First-principles data

When Al2 As1 Ga2 N3 (P3m1) is calculated with PBEsol+D3(BJ), the mean density of states in a window of roughly ±0.2 eV centred on EF is 0.117 states/eV per atom. When La2Mo2C3 (C2/m) is calculated with r²SCAN, the mean density of states in a window of roughly ±0.2 eV centred on EF is 0.341 states/eV per atom. We ran r²SCAN on Al1 Ca1 Cl6 (Fm-3m) and found that its mean density of states in a window of roughly ±0.2 eV centred on EF is 1.042 states/eV per atom. When Pt6InAl (P4/mmm) is calculated with LDA, the mean density of states in a window of roughly ±0.2 eV centred on EF is 0.743 states/eV per atom. When O1 Sc3 Ti1 (Pm-3m) (on the lattice of Sc3SnO) is calculated with LDA, the mean density of states in a window of roughly ±0.2 eV centred on EF is 1.567 states/eV per atom and the DOS spin polarization near EF is -3.86 %. When cubic perovskite SrFeO3 (Pm-3m) (+2% biaxial strain in the (111) plane) is calculated with optPBE-vdW, the mean density of states in a window of roughly ±0.2 eV centred on EF is 0.243 states/eV per atom, the DOS spin polarization near EF is -29.69 % and the highest spin moment of any atom is 2.824 Bohr magnetons. As measured, unstrained SrFeO3 (cubic perovskite, Pm-3m) has an ordered moment of 2.7 μB (for Fe, spiral order, near-stoichiometric oxygen). We ran LDA on Sc3Cd2In (P4/mmm) and found that its mean density of states in a window of roughly ±0.2 eV centred on EF is 1.042 states/eV per atom. When Ni1 Ru5 W2 (Amm2) (+2% biaxial strain in the (001) plane, other dimensions held) is calculated with LDA (remark: doubtful: the average over energy may be far from the value at the Fermi level itself, and can even change the other way), the mean density of states in a window of roughly ±0.2 eV centred on EF is 0.755 states/eV per atom. We ran HSE06 on Co1 Ni2 Pd1 Si4 (Pm) (-1.5% biaxial strain in the (001) plane) and found that its mean density of states in a window of roughly ±0.2 eV centred on EF is 0.155 states/eV per atom. We ran GGA-PBEsol on Cu3 Ni4 (I4/mmm) (on the lattice of Zn4Cu3) and found that its mean density of states in a window of roughly ±0.2 eV centred on EF is 1.219 states/eV per atom, its DOS spin polarization near EF is -64.58 % and its highest spin moment of any atom is 0.514 Bohr magnetons. When Cu4 La2 P3 (I-4m2) (on the lattice of La2Pd4P3) is calculated with r²SCAN, the mean density of states in a window of roughly ±0.2 eV centred on EF is 0.471 states/eV per atom. We ran AM05 on VIrRhCo (Pmmm) and found that its mean density of states in a window of roughly ±0.2 eV centred on EF is 0.620 states/eV per atom and its mean carrier speed at the Fermi energy is 4.105 10⁵ m/s. We ran GGA-PBEsol on RbCo3O6 (C2/m) (-1% biaxial strain in the (010) plane) and found that its mean density of states in a window of roughly ±0.2 eV centred on EF is 0.674 states/eV per atom, its DOS spin polarization near EF is -89.78 %, its highest spin moment of any atom is 0.541 Bohr magnetons, its strain energy is 1.575 meV per atom and its mean biaxial stress (tension positive) is -1.586 GPa. We ran LDA (VWN) on F2 O1 Sb2 Sr2 Ti2 (I4/mmm) (+2.25% biaxial strain in the (001) plane) and found that its mean density of states in a window of roughly ±0.2 eV centred on EF is 0.436 states/eV per atom. When CrFeIr2 (Pmmm) is calculated with GGA-PBEsol (remark: doubtful: it relaxed to a cell whose proportions differ from the given one's by over 8%), the mean density of states in a window of roughly ±0.2 eV centred on EF is 0.999 states/eV per atom, the mean carrier speed at the Fermi energy is 3.401 10⁵ m/s, the DOS spin polarization near EF is -0.15 %, the Voigt–Reuss–Hill shear modulus is 173.6 GPa, the polycrystalline Young's modulus (Hill) is 431.0 GPa and the highest spin moment of any atom is 2.303 Bohr magnetons. We ran GGA-PBEsol on Fe2 Ta3 Zr2 (C2/m) (+1.2% biaxial strain in the (001) plane) and found that its mean density of states in a window of roughly ±0.2 eV centred on EF is 0.969 states/eV per atom, its strain energy is 2.515 meV per atom and its mean biaxial stress (tension positive) is 1.730 GPa.